1. Bi2SiO5 in Cmc21, Ge substituting for Bi, 1 in 8: SCAN0 calculated largest energy gap near the Fermi level 3.263 eV, calculated energy of the lowest unoccupied state relative to the highest occupied state 3.263 eV, net spin magnetization integrated over the cell 1 μ_B, largest atomic spin magnetic moment 0.359 μ_B
2. MnSc₂S₄ in Fd3̄m, neutral vacant scandium site (VSc), simulation box of 28 atoms: HSE06 (remark: not the ground state) calculated largest energy gap near the Fermi level 1.191 eV, calculated energy of the lowest unoccupied state relative to the highest occupied state 0.000 eV, net spin magnetization integrated over the cell 17 μ_B, largest atomic spin magnetic moment 4.424 μ_B
3. Zn5S3Te2 in Cm, neutral Te vacancy (site 2 of 2), 30-atom cell: HSE06 calculated largest energy gap near the Fermi level 1.652 eV, calculated energy of the lowest unoccupied state relative to the highest occupied state 1.652 eV
4. CaCu3Sn4O12 in Im-3: HSE06 calculated largest energy gap near the Fermi level 3.231 eV, calculated energy of the lowest unoccupied state relative to the highest occupied state 3.231 eV, largest atomic spin magnetic moment 0.748 μ_B
5. HfRaO₃ in Pm3̄m: PBEsol calculated largest energy gap near the Fermi level 3.592 eV, calculated energy of the lowest unoccupied state relative to the highest occupied state 3.592 eV
6. sodium chloride (NaCl) in Immm, (110) biaxial strain, ε∥ = +0.75%: WC calculated largest energy gap near the Fermi level 4.995 eV, calculated energy of the lowest unoccupied state relative to the highest occupied state 4.995 eV; vs expt.: unstrained NaCl (phase not stated): band gap 8.77 eV (single crystal, 10 K, at zone centre, hydrogenic extrapolation of exciton lines, exciton series limit)
7. GaIn₅P₅As in Cm, zinc atom occupying an indium lattice site (ZnIn) (site 1 of 5), 1 out of 15: LDA calculated largest energy gap near the Fermi level 0.403 eV, calculated energy of the lowest unoccupied state relative to the highest occupied state 0.000 eV
8. AlSr₂GeAs in P1̄, neutral vacant aluminum site (VAl), simulation box of 30 atoms: HSE06 calculated largest energy gap near the Fermi level 0.653 eV, calculated energy of the lowest unoccupied state relative to the highest occupied state 0.000 eV
9. In₅NP₂As₂ in Cm, neutral arsenic on the phosphorus site (AsP) (site 2 of 2), simulation box of 30 atoms: r²SCANh calculated largest energy gap near the Fermi level 0.216 eV, calculated energy of the lowest unoccupied state relative to the highest occupied state 0.216 eV
10. LiNbO3-type zinc metagermanate, tin atom occupying a germanium lattice site (SnGe), 1 out of 8: r²SCAN0 calculated largest energy gap near the Fermi level 4.741 eV, calculated energy of the lowest unoccupied state relative to the highest occupied state 4.741 eV
11. InAg₂NaCl₆ in R3, tin atom occupying an indium lattice site (SnIn), 1 out of 4: PBEsol calculated largest energy gap near the Fermi level 1.113 eV, calculated energy of the lowest unoccupied state relative to the highest occupied state 0.082 eV
12. ZrBaAs₂O₈ in C2/m: HISS calculated largest energy gap near the Fermi level 6.949 eV, calculated energy of the lowest unoccupied state relative to the highest occupied state 6.949 eV